| compound | space group | system | method | result |
|---|---|---|---|---|
| Ca₂Sc₂O₅(132) | Cmcm, #63 | - | r2SCAN meta-GGA | surface energy 1.2 J/m2 |
| FeB-type YPt | - | - | r2SCAN meta-GGA | volume 22 Å³/atom |
| 1T-FeTe2 | P-3m1 | (0001) surface | r2SCAN+rVV10 | surface energy 0.3 J/m2 |
| manganese tellurite(001) | Pnma, #62 | - | r2SCAN+U | surface energy 0.3 J/m2 |